## otherwise H-covered Si(001)-2×1, reaction SiH2Cl2(g) → SiH2Cl* + Cl* (dissociative adsorption) at the two atoms of one dimer (bare Ge and bare Ge), 2.36 nm² cell
transition-state theory on rev-vdW-DF2//r2SCAN+rVV10 results
remark: r2SCAN+rVV10 missed its lab check on barriers
log10 of the rate of crossing the barrier in s⁻¹ (from the gas at 1 Torr, per free site, 400 °C): 0.8
log10 of the rate of crossing the barrier in s⁻¹ (from the gas at 1 Torr, per free site, 600 °C): 1.0
log10 of the rate of crossing the barrier in s⁻¹ (from the gas at 1 Torr, per free site, 800 °C): 1.1
log10 of the rate of crossing the barrier in s⁻¹ (from the gas at 1 Torr, per free site, 1000 °C): 1.3
log10 of the rate constant of crossing the barrier in s⁻¹ (from the adsorbed state, 400 °C): 9.0
log10 of the rate constant of crossing the barrier in s⁻¹ (from the adsorbed state, 600 °C): 9.7

## α-cristobalite SiO2(101) with single silanols (one OH per surface Si) at 4.9 per nm², reaction O-MoCl4* + H2 → O-MoHCl3* + HCl (co-reactant's ligand exchange; following O-H* + MoCl5 → O-MoCl4* + HCl; the grafted Mo is bonded to one O of the surface), 1.63 nm² surface cell
transition-state theory on HSE06-D3(BJ)//r2SCAN+rVV10 results
remark: r2SCAN+rVV10 missed its lab check on barriers
log10 of the rate of crossing the barrier in s⁻¹ (from the gas at 1 Torr, per free site, 100 °C): -9.5
log10 of the rate of crossing the barrier in s⁻¹ (from the gas at 1 Torr, per free site, 200 °C): -6.8
log10 of the rate of crossing the barrier in s⁻¹ (from the gas at 1 Torr, per free site, 300 °C): -5.0
log10 of the rate of crossing the barrier in s⁻¹ (from the gas at 1 Torr, per free site, 400 °C): -3.8

## Si(100)-(2×1) with one OH and one H on each dimer, all OH on the same side of the dimer row, etch step (*Si)2(*SiH)Si(OH) + HF(g) → (*Si)(*SiH)SiF(OH) + *SiH (HF breaking the Si-Si back bond), 1.18 nm² surface cell
transition-state theory on HSE06-D3(BJ)//r2SCAN+rVV10 results
remark: r2SCAN+rVV10 missed its lab check on barriers
log10 of the rate of crossing the barrier in s⁻¹ (from the gas at 1 Torr, per free site, 250 °C): -9.2
log10 of the rate of crossing the barrier in s⁻¹ (from the gas at 1 Torr, per free site, 600 °C): -4.3
log10 of the rate constant of crossing the barrier in s⁻¹ (from the adsorbed state, 25 °C): -19.0
log10 of the rate constant of crossing the barrier in s⁻¹ (from the adsorbed state, 250 °C): -5.2
log10 of the rate constant of crossing the barrier in s⁻¹ (from the adsorbed state, 600 °C): 2.2

## otherwise clean GaAs(001)-β2(2×4) surface, reaction PH3(g) + CH3* → PH2* + CH4(g) (exchange with a surface group; the molecule's H atom bonds to the surface group's C atom, and the rest of the molecule stays on the surface) at a surface Ga atom at the trench's edge, H on an adjacent As, 2.55 nm² surface cell
transition-state theory on RPBE//r2SCAN+rVV10 results
remark: not checked against measurements
log10 of the rate of crossing the barrier in s⁻¹ (from the gas at 1 Torr, per free site, 400 °C): -8.4
log10 of the rate of crossing the barrier in s⁻¹ (from the gas at 1 Torr, per free site, 550 °C): -6.4
log10 of the rate of crossing the barrier in s⁻¹ (from the gas at 1 Torr, per free site, 700 °C): -5.1

## Cl-passivated Ge(111), reaction SiH4(g) + Cl* → SiH3* + HCl(g) (exchange with a surface group; the two bonds swap partners) at a surface Ge atom, 1.25 nm² surface cell
transition-state theory on HSE06-D3(BJ)//r2SCAN+rVV10 results
remark: not checked against measurements
log10 of the rate of crossing the barrier in s⁻¹ (from the gas at 1 Torr, per free site, 300 °C): -17.2
log10 of the rate of crossing the barrier in s⁻¹ (from the gas at 1 Torr, per free site, 400 °C): -14.2
log10 of the rate of crossing the barrier in s⁻¹ (from the gas at 1 Torr, per free site, 500 °C): -12.0
log10 of the rate constant of crossing the barrier in s⁻¹ (from the adsorbed state, 300 °C): -10.3

## bare TiN(100), reaction H2 → H* + H* (dissociative adsorption), 1.16 nm² cell
transition-state theory on r2SCAN+rVV10 results
remark: this method missed its lab check on barriers
log10 of the rate of crossing the barrier in s⁻¹ (from the gas at 1 Torr, per free site, 100 °C): -5.7
log10 of the rate of crossing the barrier in s⁻¹ (from the gas at 1 Torr, per free site, 200 °C): -3.7
log10 of the rate of crossing the barrier in s⁻¹ (from the gas at 1 Torr, per free site, 300 °C): -2.4
log10 of the rate of crossing the barrier in s⁻¹ (from the gas at 1 Torr, per free site, 400 °C): -1.5

## β-Si3N4(0001) with mixed NH2 (6.0 per nm²) and NH (6.0 per nm²) termination, reaction N-SiH2(NHtBu)* + NH3 → N-SiH2(NH2)* + tBuNH2 (co-reactant's ligand exchange; following N-H* + SiH2(NHtBu)2 → N-SiH2(NHtBu)* + tBuNH2; the grafted Si is bonded to one NH of the surface), 1.50 nm² surface cell
transition-state theory on ωB97M-V//r2SCAN+rVV10 with a CCSD(T) cluster correction results
remark: r2SCAN+rVV10 missed its lab check on barriers
log10 of the rate of crossing the barrier in s⁻¹ (from the gas at 1 Torr, per free site, 100 °C): -14.7
log10 of the rate of crossing the barrier in s⁻¹ (from the gas at 1 Torr, per free site, 200 °C): -11.2
log10 of the rate of crossing the barrier in s⁻¹ (from the gas at 1 Torr, per free site, 300 °C): -9.0
log10 of the rate of crossing the barrier in s⁻¹ (from the gas at 1 Torr, per free site, 400 °C): -7.4
log10 of the rate constant of crossing the barrier in s⁻¹ (from the adsorbed state, 100 °C): -8.9
log10 of the rate constant of crossing the barrier in s⁻¹ (from the adsorbed state, 200 °C): -4.6

## fluorinated anatase TiO2(101), with 10.3 F per nm², ligand transfer F* + SiCl4 → Cl* + SiFCl3, which hands Cl to a top Ti atom (originally bonded to 4 O and 2 F), 1.16 nm² cell
transition-state theory on rev-vdW-DF2//r2SCAN+rVV10 results
remark: r2SCAN+rVV10 missed its lab check on barriers
log10 of the rate of crossing the barrier in s⁻¹ (from the gas at 1 Torr, per free site, 150 °C): -13.0
log10 of the rate of crossing the barrier in s⁻¹ (from the gas at 1 Torr, per free site, 250 °C): -10.4
log10 of the rate of crossing the barrier in s⁻¹ (from the gas at 1 Torr, per free site, 350 °C): -8.6
log10 of the rate constant of crossing the barrier in s⁻¹ (from the adsorbed state, 150 °C): -4.7
log10 of the rate constant of crossing the barrier in s⁻¹ (from the adsorbed state, 250 °C): -1.6
log10 of the rate constant of crossing the barrier in s⁻¹ (from the adsorbed state, 350 °C): 0.5

## otherwise H-covered 4H-SiC(11-20), reaction SiH4(g) → SiH3* + H* (dissociative adsorption; SiH3 goes to the C atom and H to the Si atom) at two bonded surface atoms (bare Si and bare C), 1.07 nm² cell
transition-state theory on HSE06-D3(BJ)//r2SCAN+rVV10 results
remark: r2SCAN+rVV10 missed its lab check on barriers
log10 of the rate of crossing the barrier in s⁻¹ (from the gas at 1 Torr, per free site, 1100 °C): 3.7
log10 of the rate of crossing the barrier in s⁻¹ (from the gas at 1 Torr, per free site, 1350 °C): 3.6
log10 of the rate of crossing the barrier in s⁻¹ (from the gas at 1 Torr, per free site, 1600 °C): 3.5
log10 of the rate constant of crossing the barrier in s⁻¹ (from the adsorbed state, 1100 °C): 11.2
log10 of the rate constant of crossing the barrier in s⁻¹ (from the adsorbed state, 1350 °C): 11.2

## amorphous AlOF, ligand transfer F* + SiHCl(CH3)2 → Cl* + SiHF(CH3)2, which hands Cl to a top Al atom (originally bonded to 4 F and 2 O), 1.39 nm² cell
transition-state theory on r2SCAN+rVV10 results
remark: this method missed its lab check on barriers; one site of one small amorphous model; the starting site has a lower form
log10 of the rate of crossing the barrier in s⁻¹ (from the gas at 1 Torr, per free site, 150 °C): -4.8
log10 of the rate of crossing the barrier in s⁻¹ (from the gas at 1 Torr, per free site, 250 °C): -3.8
log10 of the rate of crossing the barrier in s⁻¹ (from the gas at 1 Torr, per free site, 350 °C): -3.0
log10 of the rate constant of crossing the barrier in s⁻¹ (from the adsorbed state, 150 °C): -1.6
log10 of the rate constant of crossing the barrier in s⁻¹ (from the adsorbed state, 250 °C): 1.1
log10 of the rate constant of crossing the barrier in s⁻¹ (from the adsorbed state, 350 °C): 2.9

## otherwise hydrogen-covered InN(0001) surface, reaction H2(g) + CH3* → H* + CH4(g) (exchange with a surface group; the molecule's H atom bonds to the surface group's C atom, and the rest of the molecule stays on the surface) at a surface In atom, H coverage of 3/4 monolayer, adjacent In-H group, surface supercell of 1.30 nm²
transition-state theory on HSE06-D3(BJ)//r2SCAN+rVV10 results
remark: not checked against measurements
log10 of the rate of crossing the barrier in s⁻¹ (from the gas at 1 Torr, per free site, 400 °C): -2.8
log10 of the rate of crossing the barrier in s⁻¹ (from the gas at 1 Torr, per free site, 550 °C): -1.8
log10 of the rate of crossing the barrier in s⁻¹ (from the gas at 1 Torr, per free site, 700 °C): -1.0

## α-AlF3(01-12) with a single AlF3 ad-unit, ligand transfer F* + BBr3 → Br* + BFBr2, which hands Br to the added Al atom (originally bonded to 5 F), 1.92 nm² surface cell
transition-state theory on RPBE//r2SCAN+rVV10 results
remark: r2SCAN+rVV10 missed its lab check on barriers; the barrier may be largely the molecule's release from another site
log10 of the rate of crossing the barrier in s⁻¹ (from the gas at 1 Torr, per free site, 150 °C): -10.1
log10 of the rate of crossing the barrier in s⁻¹ (from the gas at 1 Torr, per free site, 250 °C): -8.1
log10 of the rate of crossing the barrier in s⁻¹ (from the gas at 1 Torr, per free site, 350 °C): -6.7

## AlN(10-10) passivated with one NH2 group per top-layer Al and one H atom per top-layer N, reaction N-AlMe2* + N → N-AlMe(CH2)* + NH (hydrogen abstraction by a radical; following N-H* + AlMe3 → N-AlMe2* + CH4; the grafted Al is bonded to one N and one NH2 of the surface), 0.93 nm² supercell
transition-state theory on r2SCAN+rVV10 results
remark: not checked against measurements
log10 of the rate of crossing the barrier in s⁻¹ (from the gas at 1 Torr, per free site, 100 °C): -0.8
log10 of the rate of crossing the barrier in s⁻¹ (from the gas at 1 Torr, per free site, 200 °C): 0.5
log10 of the rate of crossing the barrier in s⁻¹ (from the gas at 1 Torr, per free site, 300 °C): 1.3
log10 of the rate of crossing the barrier in s⁻¹ (from the gas at 1 Torr, per free site, 400 °C): 1.9

## hydrogen-passivated (2×1) reconstruction of the germanium (001) surface, outside the reaction site, reaction GeH4(g) → GeH3* + H* (dissociative adsorption; GeH3 goes to the Ge atom and H to the Sn atom) at the two atoms of one dimer (bare Ge and bare Sn), 2.56 nm² surface cell
transition-state theory on HSE06-D3(BJ)//r2SCAN+rVV10 results
remark: r2SCAN+rVV10 missed its lab check on barriers
log10 of the rate of crossing the barrier in s⁻¹ (from the gas at 1 Torr, per free site, 300 °C): -2.4
log10 of the rate of crossing the barrier in s⁻¹ (from the gas at 1 Torr, per free site, 400 °C): -1.6
log10 of the rate of crossing the barrier in s⁻¹ (from the gas at 1 Torr, per free site, 500 °C): -1.0
log10 of the rate constant of crossing the barrier in s⁻¹ (from the adsorbed state, 300 °C): 3.3
log10 of the rate constant of crossing the barrier in s⁻¹ (from the adsorbed state, 400 °C): 4.7
log10 of the rate constant of crossing the barrier in s⁻¹ (from the adsorbed state, 500 °C): 5.7

## clean silicon (001) 2×1 surface with one arsenic atom just beneath the site, reaction SiH4(g) → SiH3* + H* (dissociative adsorption) at the two atoms of one dimer (bare Si and bare Si), 2.36 nm² surface cell
transition-state theory on RPBE//r2SCAN+rVV10 results
remark: r2SCAN+rVV10 missed its lab check on barriers; its electronic state is in doubt
log10 of the rate of crossing the barrier in s⁻¹ (from the gas at 1 Torr, per free site, 400 °C): -0.8
log10 of the rate of crossing the barrier in s⁻¹ (from the gas at 1 Torr, per free site, 600 °C): 0.1
log10 of the rate of crossing the barrier in s⁻¹ (from the gas at 1 Torr, per free site, 800 °C): 0.7
log10 of the rate of crossing the barrier in s⁻¹ (from the gas at 1 Torr, per free site, 1000 °C): 1.2

## hydroxylated monoclinic HfO2(001), with 7.6 bridging OH per nm², reaction O-Hf(C5H5)(NMe2)2* + H2O → O-Hf(C5H5)(NMe2)(OH)* + HNMe2 (co-reactant's ligand exchange; following O-H* + HfCp(NMe2)3 → O-Hf(C5H5)(NMe2)2* + HNMe2; the grafted Hf is bonded to two O and one OH of the surface), 1.06 nm² cell
transition-state theory on rev-vdW-DF2//r2SCAN+rVV10 results
remark: r2SCAN+rVV10 missed its lab check on barriers; a higher saddle may lie on the way; the barrier may be largely the molecule's release from another site
log10 of the rate of crossing the barrier in s⁻¹ (from the gas at 1 Torr, per free site, 100 °C): -0.1
log10 of the rate of crossing the barrier in s⁻¹ (from the gas at 1 Torr, per free site, 200 °C): 0.3
log10 of the rate of crossing the barrier in s⁻¹ (from the gas at 1 Torr, per free site, 300 °C): 0.5
log10 of the rate of crossing the barrier in s⁻¹ (from the gas at 1 Torr, per free site, 400 °C): 0.7
log10 of the rate constant of crossing the barrier in s⁻¹ (from the adsorbed state, 100 °C): 0.9
log10 of the rate constant of crossing the barrier in s⁻¹ (from the adsorbed state, 200 °C): 3.3